DFT results

F6HgLiTl in #163; r2SCAN meta-GGA; hole mass (in the ab plane): 2.7 m_e; hole mass (along c): 2.0 m_e
C10H7BrN2O2 in P-1; r2SCAN+rVV10; hole mass (at 6° from the normal to the ac plane): 2.7 m_e; hole mass (at 4° from [101]): 12 m_e
NpRb3Se6Y2 in #12; r2SCAN+rVV10; hole mass (along a): 2.8 m_e; hole mass (along b): 29 m_e
AgAsF6 in #163; r2SCAN meta-GGA; hole mass (along c): 12 m_e
O9P3Pr in #20; r2SCAN meta-GGA; hole mass (along b): 1.9 m_e; hole mass (along a): 3.3 m_e
C13H23BrO in P21; r2SCAN+rVV10; hole mass (along b): 15 m_e; hole mass (at 9° from a): 38 m_e
RbAgI2 in Cmcm; r2SCAN+rVV10; hole mass (along c): 0.43 m_e; hole mass (along a): 4.3 m_e
BaCu4S3 in #62; r2SCAN meta-GGA; hole mass (along b): 0.28 m_e; hole mass (along a): 1.3 m_e; hole mass (along c): 2.7 m_e
K2HgPt(CN)6·2H2O in #14; r2SCAN+rVV10; hole mass (along b): 0.42 m_e; hole mass (along c): 4.4 m_e
Cs2F6Po in #164; r2SCAN meta-GGA; hole mass (in the ab plane): 13 m_e
CsDyMgTe3 in #63; r2SCAN+rVV10; hole mass (along a): 0.24 m_e; hole mass (along c): 1.4 m_e; hole mass (along b): 2.7 m_e
AsBa3N in #12; r2SCAN+rVV10; hole mass (at 28° from the normal to the ab plane): 0.23 m_e; hole mass (at 2° from [10−1]): 0.59 m_e; hole mass (along b): 0.68 m_e